Q: What does DFT-r2SCAN give for ordered Ta$_{0.5}$Nb$_{0.5}$O$_{2}$ (space group No. 12)?
A: The cohesive energy with spin-orbit coupling is 7.02 eV/atom.

Task: estimate the r2SCAN+rVV10 result for the tantalum tungsten oxide Ta$_{2}$W$_{2}$O$_{11}$ (space group No. 166).
Answer: cohesive energy with spin-orbit coupling 6.85 eV/atom

Task: estimate the DFT-r2SCAN result for γ-tungsten trioxide.
Answer: cohesive energy with spin-orbit coupling 6.33 eV/atom
In the lab, it shows a cohesive energy of 2439.8 kJ/mol (enthalpy of atomisation at 298.15 K).

Q: What does DFT-r2SCAN give for the calcium hafnium oxide Ca$_{2}$Hf$_{7}$O$_{16}$ (space group No. 148)?
A: The cohesive energy with spin-orbit coupling is 7.41 eV/atom.

Task: estimate the DFT-r2SCAN result for the yttrium iridium oxide Y$_{2}$IrO$_{6}$ (space group No. 14).
Answer: cohesive energy with spin-orbit coupling 5.99 eV/atom

Q: What does DFT-r2SCAN give for IrTaO4 (space group I41md)?
A: The cohesive energy with spin-orbit coupling is 6.28 eV/atom.

Task: estimate the r2SCAN+rVV10 result for K2Pt(OH)6 (space group P-3).
Answer: cohesive energy with spin-orbit coupling 3.81 eV/atom

Task: estimate the DFT-r2SCAN result for M'-yttrium tantalate.
Answer: cohesive energy with spin-orbit coupling 7.39 eV/atom

Q: What does DFT-r2SCAN give for the calcium tantalum oxide Ca$_{6}$TaO$_{8}$ (space group No. 225)?
A: The cohesive energy with spin-orbit coupling is 6.00 eV/atom.

Q: What does DFT-r2SCAN give for the magnesium iridium oxide MgIr$_{2}$O$_{6}$ (space group No. 136)?
A: The cohesive energy with spin-orbit coupling is 4.88 eV/atom.

Task: estimate the DFT-r2SCAN result for OsAl$_{2}$ intermetallic (space group No. 139).
Answer: cohesive energy with spin-orbit coupling 5.60 eV/atom

Q: What does DFT-r2SCAN give for the zinc tantalum oxide Zn$_{3}$Ta$_{2}$O$_{8}$ (space group No. 15)?
A: The cohesive energy with spin-orbit coupling is 5.68 eV/atom.

Task: estimate the DFT-r2SCAN result for MnTaV2O8 (space group Cmmm).
Answer: cohesive energy with spin-orbit coupling 6.20 eV/atom

Q: What does DFT-r2SCAN give for ZnPt3O6 (space group Cmmm)?
A: The cohesive energy with spin-orbit coupling is 4.26 eV/atom.